DFT results

At the transition-state theory on HSE06-D3(BJ)//r²SCAN+rVV10 level, the reaction O-H* + SiH2I2 → O-SiH2I* + HI at a full inhibitor layer of (dimethylamino)trimethylsilane (bound by SiMe3(NMe2) + H* → SiC3H9* + C2H7N; 2.8 per nm²) on amorphous SiO2 with 4.1×10¹⁴ OH/cm² (in-plane cell area 1.45 nm², pressure of the gas 10 Pa) (remark: not checked against measurements; one patch of a glass that a learned potential made; the slab has a lower form; with estimated vibrations) shows a log₁₀ of the net reaction rate per surface site (s⁻¹) at 250 °C, side reactions ignored of -10.9, a log₁₀ of the net reaction rate per surface site (s⁻¹) at 400 °C, side reactions ignored of -8.7 and a log₁₀ of the net reaction rate per surface site (s⁻¹) at 550 °C, side reactions ignored of -7.3.
According to transition-state theory on HSE06-D3(BJ)//r²SCAN+rVV10, the reaction O-H* + Hf(NO3)4 → O-Hf(NO3)3* + HNO3 at a full inhibitor layer of (dimethylamino)trimethylsilane (bound by SiMe3(NMe2) + H* → SiC3H9* + C2H7N; 2.5 per nm²), less one molecule per cell, on amorphous HfO2 with 6.7×10¹⁴ OH/cm² (in-plane cell area 1.19 nm², pressure of the gas 10 Pa) (remark: not checked against measurements; from a constrained structure, not a true saddle; one patch of a glass that a learned potential made; the true top may be higher; with estimated vibrations) has a log₁₀ of the net reaction rate per surface site (s⁻¹) at 150 °C, side reactions ignored of -3.1, a log₁₀ of the net reaction rate per surface site (s⁻¹) at 250 °C, side reactions ignored of 0.1 and a log₁₀ of the net reaction rate per surface site (s⁻¹) at 350 °C, side reactions ignored of 0.7.
At the transition-state theory on r²SCAN+rVV10 level, the reaction [C6H5FN]* + HfCl4 → Cl* + [C6H5FN]HfCl3 at a full inhibitor layer of FC6H4NH2 (bound by FC6H4NH2 → C6H5NF* + ½ H2; 5.4 per nm²), less one molecule per cell, on clean Cu(111) (in-plane cell area 1.48 nm², pressure of the gas 10 Pa) (remark: not checked against measurements; a lower path may exist; from a constrained structure, not a true saddle; the separated products may be too high; the top may be a constrained point on the way into the layer; with estimated vibrations) shows a log₁₀ of the net reaction rate per surface site (s⁻¹) at 150 °C, side reactions ignored of -8.9, a log₁₀ of the net reaction rate per surface site (s⁻¹) at 250 °C, side reactions ignored of -7.2 and a log₁₀ of the net reaction rate per surface site (s⁻¹) at 350 °C, side reactions ignored of -5.9.
According to transition-state theory on ωB97M-V//r²SCAN+rVV10, the reaction N-H* + SiHCl3 → N-SiHCl2* + HCl on a-Si3N4 with 4.3 NH2/nm² and 4.3 NH/nm² (in-plane cell area 1.16 nm², pressure of the gas 10 Pa) (remark: r2SCAN+rVV10 missed its lab check on sticking probabilities; a lower path may exist; an adduct forms first, over the path's highest saddle; includes a surface proton's move; its edge-sharing tetrahedra may be unusually reactive; one patch of a glass that a learned potential made; the adsorbed by-product has given its proton to another atom; the slab has a lower form) has a log₁₀ of the net reaction rate per surface site (s⁻¹) at 150 °C, side reactions ignored of 1.4, a log₁₀ of the net reaction rate per surface site (s⁻¹) at 250 °C, side reactions ignored of 1.0, a log₁₀ of the net reaction rate per surface site (s⁻¹) at 350 °C, side reactions ignored of 0.7 and a log₁₀ of the net reaction rate per surface site (s⁻¹) at 450 °C, side reactions ignored of 0.5.
According to transition-state theory on optB88-vdW//r²SCAN+rVV10, the reaction Hf(NMe2)4 → C8H23HfN4* + H* (by C-H scission; Hf(NMe2)4 = tetrakis(dimethylamido)hafnium) at a full inhibitor layer of phenol (bound by phenol → C6H5O* + ½ H2; 2.5 per nm²), less one molecule per cell, on clean Ru(0001) (in-plane cell area 1.57 nm², pressure of the gas 10 Pa) (remark: not checked against measurements; an unconfirmed saddle; assumes that the H is carried off; with estimated vibrations) has a log₁₀ of the net reaction rate per surface site (s⁻¹) at 150 °C, side reactions ignored of 0.4, a log₁₀ of the net reaction rate per surface site (s⁻¹) at 250 °C, side reactions ignored of -0.9 and a log₁₀ of the net reaction rate per surface site (s⁻¹) at 350 °C, side reactions ignored of -1.8.
At the transition-state theory on rev-vdW-DF2//r²SCAN+rVV10 level, the reaction [C4H9S]* + AlEt3 → Et* + [C4H9S]AlEt2 (AlEt3 = triethylaluminium) at a full inhibitor layer of butanethiol (bound by BuSH → C4H9S* + ½ H2; 6.1 per nm²), less one molecule per cell, on clean W(110) (in-plane cell area 1.48 nm², pressure of the gas 10 Pa) (remark: not checked against measurements; from a constrained structure, not a true saddle; its electronic state is in doubt; the reference layer relaxed to a lower form; the separated products may be too high; with estimated vibrations) shows a log₁₀ of the net reaction rate per surface site (s⁻¹) at 150 °C, side reactions ignored of -14.4, a log₁₀ of the net reaction rate per surface site (s⁻¹) at 250 °C, side reactions ignored of -11.3 and a log₁₀ of the net reaction rate per surface site (s⁻¹) at 350 °C, side reactions ignored of -9.9.
According to transition-state theory on optB88-vdW//r²SCAN+rVV10, the reaction [C2F3O2]* + Mo(CO)6 → [C2F3O2]Mo(CO)5* + CO at a full inhibitor layer of CF3COOH (bound by CF3COOH → C2O2F3* + ½ H2; 5.6 per nm²) on clean (100) surface of TiN (in-plane cell area 1.78 nm², pressure of the gas 10 Pa) (remark: not checked against measurements; from a constrained structure, not a true saddle; the final products' energy is unknown; with estimated vibrations) has a log₁₀ of the net reaction rate per surface site (s⁻¹) at 150 °C, side reactions ignored of -79.3, a log₁₀ of the net reaction rate per surface site (s⁻¹) at 250 °C, side reactions ignored of -64.5 and a log₁₀ of the net reaction rate per surface site (s⁻¹) at 350 °C, side reactions ignored of -54.4.
At the transition-state theory on HSE06-D3(BJ)//r²SCAN+rVV10 level, the reaction [C6H6N]* + WOCl4 → Cl* + [C6H6N]WOCl3 at a full inhibitor layer of aniline (bound by aniline + OH* → C6H6N* + H2O; 4.5 per nm²) on amorphous Al2O3 with 7.2×10¹⁴ OH/cm² (in-plane cell area 1.11 nm², pressure of the gas 10 Pa) (remark: not checked against measurements; from a constrained structure, not a true saddle; its electronic state is in doubt; one patch of a glass that a learned potential made; the constraint may raise the top; the slab has a lower form; with estimated vibrations) shows a log₁₀ of the net reaction rate per surface site (s⁻¹) at 250 °C, side reactions ignored of -14.7, a log₁₀ of the net reaction rate per surface site (s⁻¹) at 400 °C, side reactions ignored of -11.5 and a log₁₀ of the net reaction rate per surface site (s⁻¹) at 550 °C, side reactions ignored of -9.4.
According to transition-state theory on rev-vdW-DF2//r²SCAN+rVV10, the reaction [C6H6N]* + MoO2Cl2 → Cl* + [C6H6N]MoO2Cl at a full inhibitor layer of aniline (bound by aniline → C6H6N* + ½ H2; 3.0 per nm²) on clean Rh(111) (in-plane cell area 0.99 nm², pressure of the gas 10 Pa) (remark: not checked against measurements; an unconfirmed saddle; its electronic state is in doubt; r2SCAN+rVV10's magnetism here may be an artefact; the separated products may be too high; with estimated vibrations) has a log₁₀ of the net reaction rate per surface site (s⁻¹) at 250 °C, side reactions ignored of -1.9, a log₁₀ of the net reaction rate per surface site (s⁻¹) at 400 °C, side reactions ignored of -1.5 and a log₁₀ of the net reaction rate per surface site (s⁻¹) at 550 °C, side reactions ignored of -1.2.
At the transition-state theory on rev-vdW-DF2//r²SCAN+rVV10 level, the reaction BuPO3H2* → BuPO3H2 at a full inhibitor layer of butylphosphonic acid (bound by BuPO3H2 + OH* → PC4H10O3* + H2O; 3.4 per nm²) on amorphous MoO3 with 4.1 × 10¹⁴ OH/cm² (model of Mo native oxide) (supercell area of 1.46 nm²) (remark: r2SCAN+rVV10 missed its lab check on layers' densities and losses; from a constrained structure, not a true saddle; one patch of a glass that a learned potential made; with estimated vibrations) shows a log₁₀ of the net reaction rate per surface site (s⁻¹) at 150 °C, side reactions ignored of -5.0, a log₁₀ of the net reaction rate per surface site (s⁻¹) at 250 °C, side reactions ignored of -0.1, a log₁₀ of the net reaction rate per surface site (s⁻¹) at 350 °C, side reactions ignored of 2.6 and a log₁₀ of the net reaction rate per surface site (s⁻¹) at 450 °C, side reactions ignored of 4.2.
According to transition-state theory on r²SCAN+rVV10, the reaction O-[C5H13O2Si]* + MoCl5 → O-MoCl4* + [C5H13O2Si]Cl at a full inhibitor layer of trimethoxy(propyl)silane (bound by Si(nPr)(OMe)3 + H* → SiC5H13O2* + CH4O; 1.6 per nm²) on amorphous Ta2O5 with 4.7×10¹⁴ OH/cm² (in-plane cell area 1.27 nm², pressure of the gas 10 Pa) (remark: not checked against measurements; an unconfirmed saddle; one patch of a glass that a learned potential made; the slab has a lower form; with estimated vibrations) has a log₁₀ of the net reaction rate per surface site (s⁻¹) at 250 °C, side reactions ignored of -6.0, a log₁₀ of the net reaction rate per surface site (s⁻¹) at 400 °C, side reactions ignored of -4.8 and a log₁₀ of the net reaction rate per surface site (s⁻¹) at 550 °C, side reactions ignored of -4.0.
At the transition-state theory on r²SCAN+rVV10 level, the reaction Ru(tmm)(CO)3 → Ru(tmm)(CO)2* + CO* (Ru(tmm)(CO)3 = tricarbonyl(trimethylenemethane)ruthenium) at a full inhibitor layer of butylphosphonic acid (bound by BuPO3H2 → PC4H10O3* + ½ H2; 5.4 per nm²), less one molecule per cell, on bare Co(0001) (1.47 nm² cell, gas at 10 Pa) (remark: not checked against measurements; from a constrained structure, not a true saddle; the final products' energy is unknown; the inhibitors move aside, over an unknown barrier; the top may be a constrained point on the way into the layer; with estimated vibrations) shows a log₁₀ of the net reaction rate per surface site (s⁻¹) at 150 °C, side reactions ignored of -43.4, a log₁₀ of the net reaction rate per surface site (s⁻¹) at 250 °C, side reactions ignored of -35.3 and a log₁₀ of the net reaction rate per surface site (s⁻¹) at 350 °C, side reactions ignored of -29.8.
According to transition-state theory on r²SCAN+rVV10, the reaction Ge-H* + MoOCl4 → Ge-MoOCl3* + HCl on Ge(100)-(2×1), with one H on each dimer atom (1.28 nm² cell, gas at 10 Pa) (remark: this method missed its lab check on sticking probabilities; an electron probably moves on adsorption; the path was followed in a higher electronic state; with estimated vibrations) has a log₁₀ of the net reaction rate per surface site (s⁻¹) at 150 °C, side reactions ignored of -0.7, a log₁₀ of the net reaction rate per surface site (s⁻¹) at 250 °C, side reactions ignored of -0.6, a log₁₀ of the net reaction rate per surface site (s⁻¹) at 350 °C, side reactions ignored of -0.5 and a log₁₀ of the net reaction rate per surface site (s⁻¹) at 450 °C, side reactions ignored of -0.4.
According to transition-state theory on rev-vdW-DF2//r²SCAN+rVV10, the reaction Ru(tmm)(CO)3 → Ru(tmm)(CO)2* + CO* (Ru(tmm)(CO)3 = tricarbonyl(trimethylenemethane)ruthenium) on clean (100) surface of TiC (in-plane cell area 1.21 nm², pressure of the gas 10 Pa) (remark: this method missed its lab check on sticking probabilities; a lower, reacted state exists; the product can fall back, so it assumes a further step that takes 1 s) has a log₁₀ of the net reaction rate per surface site (s⁻¹) at 150 °C, side reactions ignored of -5.0, a log₁₀ of the net reaction rate per surface site (s⁻¹) at 250 °C, side reactions ignored of -6.8, a log₁₀ of the net reaction rate per surface site (s⁻¹) at 350 °C, side reactions ignored of -8.4 and a log₁₀ of the net reaction rate per surface site (s⁻¹) at 450 °C, side reactions ignored of -9.5.
At the transition-state theory on optB88-vdW//r²SCAN+rVV10 level, the reaction O-H* + HfCp(OMe)3 → O-Hf(OMe)3* + CpH (HfCp(OMe)3 = (cyclopentadienyl)trimethoxohafnium) on disordered RuO2 on Ru(0001) with an OH density of 3.8 nm⁻² (ruthenium native-oxide model) (in-plane cell area 1.57 nm², pressure of the gas 10 Pa) (remark: r2SCAN+rVV10 missed its lab check on sticking probabilities; includes a change of the surface's moments; includes a rearrangement of the surface; its electronic state is in doubt; one patch of a glass that a learned potential made; other bonds change too; with estimated vibrations) shows a log₁₀ of the net reaction rate per surface site (s⁻¹) at 150 °C, side reactions ignored of -3.6, a log₁₀ of the net reaction rate per surface site (s⁻¹) at 250 °C, side reactions ignored of 0.4, a log₁₀ of the net reaction rate per surface site (s⁻¹) at 350 °C, side reactions ignored of 1.3 and a log₁₀ of the net reaction rate per surface site (s⁻¹) at 450 °C, side reactions ignored of 0.3.
According to transition-state theory on optB88-vdW//r²SCAN+rVV10, the reaction O-H* + Ru(EtCp)(dmpd) → O-Ru(dmpd)* + EtCpH (Ru(EtCp)(dmpd) = (2,4-dimethylpentadienyl)(ethylcyclopentadienyl)ruthenium) on a-WO3 with 4.1 OH/nm² (W native oxide model) (in-plane cell area 1.46 nm², pressure of the gas 10 Pa) (remark: r2SCAN+rVV10 missed its lab check on sticking probabilities; one patch of a glass that a learned potential made) has a log₁₀ of the net reaction rate per surface site (s⁻¹) at 150 °C, side reactions ignored of 3.4, a log₁₀ of the net reaction rate per surface site (s⁻¹) at 250 °C, side reactions ignored of 2.8, a log₁₀ of the net reaction rate per surface site (s⁻¹) at 350 °C, side reactions ignored of 2.1 and a log₁₀ of the net reaction rate per surface site (s⁻¹) at 450 °C, side reactions ignored of 1.6.